Calculated properties

Within LDA, Be(SCN)$_{2}$ (space group C2, monoclinic) is found to have a formation energy from the elements of -0.1 eV atom⁻¹. Na3NbO4 (space group C2) was studied in r2SCAN, where its formation energy from the elements equals -2.4 eV atom⁻¹. Within PBEsol, PdAs (space group Fm-3m) is found to have a formation energy from the elements of -0.1 eV atom⁻¹. Within r2SCAN, Gd2NF3 (space group P-4m2) is found to have a formation energy from the elements of -3.5 eV atom⁻¹.